According to r2SCAN, As2SeSnZn2 (space group I-4m2, tetragonal) (temperature: 300) has a lattice thermal conductivity in its best direction at 300 K by the Boltzmann equation in r2SCAN of 15.19 W/(m K), a mean lattice thermal conductivity with one isotope of each element at 300 K by the Boltzmann equation in r2SCAN of 13.90 W/(m K), a share of the heat-carrying phonons' scattering that is by four-phonon collisions at 300 K by the Boltzmann equation in r2SCAN of 11.6 %, a free path beyond which half of the heat is carried at 300 K by the Boltzmann equation in r2SCAN of 163.0 nm, a lattice thermal conductivity along a at 300 K by the Boltzmann equation in r2SCAN of 15.19 W/(m K) and a lattice thermal conductivity along b at 300 K by the Boltzmann equation in r2SCAN of 15.19 W/(m K).
According to r2SCAN+rVV10, SnGe4Te5 (space group R3m) (temperature: 300) has a lattice thermal conductivity in its best direction at 300 K by the Boltzmann equation in r2SCAN of 2.53 W/(m K), a mean lattice thermal conductivity with one isotope of each element at 300 K by the Boltzmann equation in r2SCAN of 2.17 W/(m K), a share of the heat-carrying phonons' scattering that is by four-phonon collisions at 300 K by the Boltzmann equation in r2SCAN of 15.4 %, a free path beyond which half of the heat is carried at 300 K by the Boltzmann equation in r2SCAN of 8.4 nm, a lattice thermal conductivity along a at 300 K by the Boltzmann equation in r2SCAN of 2.53 W/(m K) and a lattice thermal conductivity along b at 300 K by the Boltzmann equation in r2SCAN of 2.53 W/(m K).
At the r2SCAN+rVV10 level, Mn3S4V (space group Pm-3m, cubic) (temperature: 300) (remark: without scattering by spins) shows a lattice thermal conductivity in its best direction at 300 K by the Boltzmann equation in r2SCAN of 9.39 W/(m K), a mean lattice thermal conductivity with one isotope of each element at 300 K by the Boltzmann equation in r2SCAN of 9.40 W/(m K), a lattice thermal conductivity along a at 300 K by the Boltzmann equation in r2SCAN of 9.39 W/(m K), a lattice thermal conductivity along b at 300 K by the Boltzmann equation in r2SCAN of 9.39 W/(m K) and a lattice thermal conductivity along c at 300 K by the Boltzmann equation in r2SCAN of 9.39 W/(m K).
According to r2SCAN+rVV10, CuPt-ordered InGaAs2 (space group R3m) (temperature: 300) has a lattice thermal conductivity in its best direction at 300 K by the Boltzmann equation in r2SCAN of 20.44 W/(m K), a mean lattice thermal conductivity with one isotope of each element at 300 K by the Boltzmann equation in r2SCAN of 19.62 W/(m K), a share of the heat-carrying phonons' scattering that is by four-phonon collisions at 300 K by the Boltzmann equation in r2SCAN of 13.4 %, a free path beyond which half of the heat is carried at 300 K by the Boltzmann equation in r2SCAN of 161.1 nm, a lattice thermal conductivity along a at 300 K by the Boltzmann equation in r2SCAN of 20.44 W/(m K) and a lattice thermal conductivity along b at 300 K by the Boltzmann equation in r2SCAN of 20.44 W/(m K). In experiments on In0.5Ga0.5As (alloy, F-43m), the thermal conductivity is 0.05 W/(cm K) (polycrystal, lattice part, minimum of the alloy series).